DFT results

GGA-PBEsol predicts that polar orthorhombic (Pca21) ZrO2 with Gd on 6.25% of the cation sites, Ti on 3.12% of the cation sites and compensating vacancies on 1.56% of the O sites (stress-free, one quasi-random Zr29Gd2TiO63 cell, uniform polarization reversal through the tetragonal structure) (remark: the same calculation in r2SCAN+rVV10 missed its lab check; real films switch at far lower fields) has an intrinsic coercive field from the maximum slope of the switching path, forward of 6.4 MV/cm and an E_c,int from the path's maximum slope, backward direction of 6.2 MV/cm.
RPBE//rev-vdW-DF2 gives CH2CHCHCH2O adsorbed on Ru(10-15) (remark: the same calculation in rev-vdW-DF2 missed its lab check) a reaction energy to form it from the gases CH₄, H₂O and H₂ of 3.70 eV.
harmonic transition-state theory on RPBE//rev-vdW-DF2 predicts that the splitting of surface-bound CHNH₂ into surface-bound CHNH and one hydrogen adatom on the (001) face of beta-Mo₂N terminated by molybdenum and nitrogen has a lg(k_fwd/s⁻¹) at 200 °C of 5.6, a lg(k_fwd/s⁻¹) at 300 °C of 6.9, a lg(k_fwd/s⁻¹) at 400 °C of 7.8 and a lg(k_rev/s⁻¹) at 300 °C, site-normalised, unit coverages of 0.9.
r²SCAN predicts that CSi (P6₃mc, hexagonal) (4H phase, compressed in the [2-1-10] direction, lateral and shear stresses relaxed) (remark: past the first instability in r2SCAN) has a stiffness of the softest long-wavelength acoustic mode at 18% compressive strain of -11.1 GPa and a stiffness of the softest long-wavelength acoustic mode at 20% compressive strain of -31.5 GPa.
HSE06 on r2SCAN geometries gives an In atom (bonded to 5 O; to 6 O without the defect; 2.61 Å from the defect) at an O vacancy (charge 0; the missing O was bonded to 4 In; nearest metals In at 1.6 Å, In at 2.0 Å, In at 2.2 Å, In at 2.6 Å and Ga at 3.7 Å) in amorphous phase of In-Ga-Zn-O with 4:1:1 cation stoichiometry (remark: such values missed their lab check, which had only other elements; a learned potential made the glass; it may ionize in a larger cell) a ¹¹⁵In quadrupolar coupling constant C_Q of -146 MHz.
r2SCAN+rVV10 predicts that Nb on B's site in h-BN (P63/mmc) has a Bader charge of the Nb atom in charge state +2 of 2.40 e, a Bader charge of the Nb atom in charge state +1 of 2.10 e, a Bader charge of the Nb atom in charge state 0 of 1.84 e, a Bader charge of the Nb atom in charge state -1 of 1.71 e and a Bader charge of the Nb atom in charge state -2 of 1.59 e.
rev-vdW-DF2 predicts that an ordered monolayer of the carboxylic acid C11H5F17O2 (R-COOH → RCOO* + ½ H2, R = 1H,1H,2H,2H-perfluorodecyl) on unmodified tungsten (110) (2.36 molecules/nm², 1 per cell) (remark: this kind of calculation missed its lab check; such tilts were far too large) has an angle between the chain axis and the surface normal of 55 °.
GGA-PBEsol gives Cl at the Cu(001)/TiN(001) coincidence interface (one impurity atom per 0.83 nm², near-coincidence match of 13:9 surface cells, in-plane rotation 33.7°, misfit accommodated by straining TiN 1.5% and 1.5%) (remark: the same calculation in r2SCAN missed its lab check; an idealized interface, with no sites tried inside the TiN; a lower, rearranged form on a fracture surface isn't counted; a lower, rearranged form isn't counted) a Rice-Wang change in cleavage work per impurity atom (negative when embrittling), impurity left on the Cu side of the cleaved interface of -2.12 eV.
r²SCAN predicts that an O atom (bonded to 3 In and 1 Zn; 3.36 Å from the defect) at an O vacancy holding one H (charge +1; as H on metal; the missing O was bonded to 1 In, 1 Ga and 2 Zn; nearest metals Ga at 1.9 Å, Zn at 2.1 Å, Zn at 2.5 Å, In at 2.6 Å and Ga at 3.5 Å) in amorphous InGaZnO4 (cooled at 3 K/ps) (remark: not checked against measurements; a learned potential made the glass; without the cell's charged background, about 0.2 eV higher per unit of positive charge; with the core hole its sign may differ) has an O 1s binding energy shift in the initial-state approximation, relative to the O mean in the pristine film of -0.05 eV and an O 1s binding energy shift in the initial-state approximation, relative to the same atom without the defect of 0.13 eV.
r2SCAN+rVV10 gives the reaction O-H* + O-ZnEt* → (O)2Zn* + C2H6 (later ligand exchange; following O-H* + ZnEt2 → O-ZnEt* + C2H6; the grafted Zn is bonded to one O and one OH of the surface) on hydroxylated bixbyite In₂O₃(111) with 3.4×10¹⁴ cm⁻² bridging OH groups (in-plane supercell area 1.78 nm²) (remark: the saddle covers only part of the step) a net charge of the reacting O atom from Bader analysis of the transition state of -1.27 e, a net charge of the reacting H atom from Bader analysis of the transition state of 0.34 e, a net charge of the reacting Zn atom from Bader analysis of the transition state of 1.21 e and a net charge of the reacting C atom from Bader analysis of the transition state of -0.34 e.
rev-vdW-DF2 predicts that the surface reaction Ir(CH₂CHCH₂)₂(ads) + O(ads) → Ir(CH₂CHCH₂)(CH₂CHCH)(ads) + OH(ads) on Ir(111) (remark: the barrier may be far too high, as the path may not begin at the reactant's lowest pose) has a C-H bond length in the transition state (breaking bond) of 1.32 Å, a H-O bond length in the transition state (forming bond) of 1.29 Å, an absolute value of the transition-state imaginary frequency, frozen slab of 1313 cm⁻¹, a total net Bader charge of the adsorbed species in the TS geometry of -0.41 e and a ΔZPE‡ (forward) of -0.12 eV.
HSE gives interstitial Ar in zinc-blende SiGe (F-43m) (an ordered alloy, in the lowest form on its migration path) (remark: not checked against measurements) an Ω_rel at q = 0 of 26.1 Å³.
r2SCAN+rVV10 predicts that the band of the Si-H stretch of SiH bonded to three Si (one mode per cell) at the reacting site before the step BH3(g) + H* → BH2* + H2(g) (at a surface Ge atom next to Si) on hydrogen-terminated Si(001) 2×1 surface (2.4 nm² per periodic cell) (remark: not checked against measurements; this method's intensities are noisy on Si and Ge, and weak ones by twofold or more) has an infrared band strength per cell for out-of-plane polarisation of 17 km/mol.
ωB97M-V/C-PCM//B3LYP-D4 predicts that the aqueous cleavage of the Sn-O bond of Sn(OH)3-OSn(OH)3 (a cluster model of SnO2) by oxalic acid (3 further explicit waters, etchant at 1 mol/L, an alternative to the lowest path found, a path on which the metal first binds the new group) (remark: this method missed its lab check; rough, as a constrained structure stands in for a saddle; the metal has fewer neighbors than in many solids, so may react far more easily than its film; the metal may hold too few waters; ωB97M-V's barriers on metals are below measured ones; forms with a further bridge, which can be much lower, were left out) has an effective activation Gibbs energy at 25 °C (maximum rise above the lowest preceding minimum, reactants included) of 51.6 kJ mol⁻¹.
ωB97M-V/C-PCM//B3LYP-D4 predicts that the aqueous cleavage of the Ti-N bond of Ti(OOH)(OH)2-NHTi(OH)3 (a cluster model of titanium nitride in peroxide) by HF (pathway with the entering group first bound to the metal, at 1 M etchant with 3 more explicit waters) (remark: this method missed its lab check; the metal has fewer neighbors than in many solids, so may react far more easily than its film; the metal may hold too few waters; ωB97M-V's barriers on metals are below measured ones; forms with a further bridge, which can be much lower, were left out) has an effective activation Gibbs energy at 25 °C (maximum rise above the lowest preceding minimum, reactants included) of 36.1 kJ mol⁻¹ and a log10(k_Eyring/s⁻¹) per bond at 25 °C with 1 mol/L etchant of 6.5.
rev-vdW-DF2 predicts that the reaction Ti(C6H6)* → Ti(cyclo[CCHCHCHCHCH])* + H* on Al-terminated Al3Ti(110) has a C-H bond length in the transition state (breaking bond) of 1.66 Å, an absolute value of the transition-state imaginary frequency, frozen slab of 1202 cm⁻¹, a total net Bader charge of the adsorbed species in the TS geometry of -0.55 e and a ΔZPE‡ (forward) of -0.20 eV.
B2GP-PLYP-D3(BJ)//ωB97X-D3(BJ) gives the gas-phase dissociative electron attachment e⁻ + SiPh(OMe) → SiPh + OCH3⁻ (remark: not checked against measurements) a thermodynamic threshold (T = 0 K) of 3.16 eV.
PBE0-D3(BJ)//ωB97X-D3(BJ) predicts that the gas-phase dissociative ionization e⁻ + GaBr3(NCMe) → GaBr2(NCMe) + Br⁺ + 2 e⁻ (NCMe: acetonitrile) (remark: not checked against measurements) has a thermodynamic threshold (T = 0 K) of 15.48 eV.
r²SCAN gives a Ga atom (bonded to 5 O at 1.84 to 2.25 Å) in amorphous InGaO_x (In/Ga = 1/5) (defect-free, melt-quenched sample 2) (remark: such values missed their lab check; a learned potential made the glass) a ⁷¹Ga quadrupolar coupling constant C_Q of -19.1 MHz and a quadrupolar asymmetry of 0.69.
HISS gives N on O's site with added H near the interface of amorphous Al2O3 on bixbyite In2O3(001) (2.5 Å into the bixbyite In2O3 from interface 1) (remark: one site in one model; the passivant doesn't stay bonded at the defect; its depth differs with its charge; the same calculation in HSE06 missed its lab check) an ε(+4/+1) relative to the valence band maximum of bixbyite In₂O₃ of 1.59 eV and an ε(+1/0) relative to the valence band maximum of bixbyite In₂O₃ of 1.96 eV.
GGA-PBEsol predicts that (Zn, V) co-doped layered hexagonal AlN with 33.3% Zn and 16.7% V on the cation sites, layers held flat (zero stress, one Al₂₄Zn₁₆V₈N₄₈ special quasirandom structure (SQS)) (remark: not checked against measurements) has a cell parameter a of 3.322 Å and a lattice constant c of 4.359 Å.
r2SCAN+rVV10 predicts that a short-circuited SrIrO₃/PbZr₀.₅Ti₀.₅O₃/SrIrO₃ (001) capacitor with a tetragonal P4mm film and IrO₂-terminated electrodes (17 cation planes thick, ending in PbO, ordered alloy, cubic perovskite SrIrO3 strained to fit the film, abrupt single-domain model, planes counted from the interface that the polarization points away from) (remark: not checked against measurements) has a mean net Bader charge on the cations of cation layer 13 of 1.40 e, a mean net Bader charge on the cations of cation layer 14 of 2.46 e, a mean net Bader charge on the cations of cation layer 15 of 1.40 e, a mean net Bader charge on the cations of cation layer 16 of 2.46 e and a mean net Bader charge on the cations of cation layer 17 of 1.38 e.
r²SCAN predicts that C on Al's site next to Zn on Al's site in α-Al2O3 (R-3c) (charge 0, C1 symmetry, local vibrational mode: the highest of 3) (remark: its lab check passed, but had no case like this) has a mode frequency (harmonic) of 1475 cm⁻¹, an ω_harm (¹²C → ¹³C at the defect's C) of 1432 cm⁻¹ and an ω_harm (¹⁶O→¹⁸O, one O at 1.27 Å from defect C) of 1460 cm⁻¹.
PBE0-D3(BJ)//ωB97X-D3(BJ) gives the gas-phase oxidative addition Pt(CH3)2(CO) + H2 → PtH2(CH3)2(CO) (remark: the same calculation in ωB97M-V missed its lab check on activation energies; strong spin-orbit coupling is left out) a relative enthalpy of the triplet transition state for step 2 of 2 at 298 K (separated reactants = 0) of 180.6 kJ mol⁻¹.